Calculated properties

Calculations on Nb2TaMo3 [P2/m] with SevenNet-0 (machine-learned potential) yield a bulk modulus of 225 GPa.

With PET-OMat-S (machine-learned potential), we obtain for Y2ScRh3Ni6 [C2/m] a bulk modulus of 137 GPa.

With MACE-MPA-0 (machine-learned potential), we obtain for GaAu2Cu9 [P-3m1] a bulk modulus of 130 GPa.

With rVV10, we obtain for BeZnI2Br2 [C2] a bulk modulus of 12 GPa.

With BEEF-vdW, we obtain for InAl2AsSb2 [P3m1] a bulk modulus of 46 GPa.

Calculations on Ag2InAlO2Se2 [P1] with MACE-MPA-0 (machine-learned potential) yield a bulk modulus of 34 GPa.

Calculations on GaAl2N3 [Immm] with r²SCAN yield a bulk modulus of 267 GPa.

With r²SCAN, we obtain for In4N3P [Cm] a bulk modulus of 109 GPa.